Computed values

Task: estimate the r2SCAN+rVV10 result for AgIn3Sn2Se8 (space group R3m) (remark: metallic, and in good metals electrons carry most of the heat).
Answer: bulk over shear modulus 7.34, longitudinal sound speed 3.32 km/s, transverse sound speed 1.13 km/s, mean sound speed 1.28 km/s, Debye temperature 127 K and minimum lattice thermal conductivity 0.34 W/(m K)

Q: What does DFT-r2SCAN give for Ca3Cu4Si2 (space group C2/m)?
A: The shear modulus is 26.9 GPa, the Young's modulus is 70.0 GPa, the Poisson ratio is 0.30, the density is 4.08 g/cm³, the hydrostatic bulk modulus is 57.5 GPa and the universal anisotropy index is 1.2.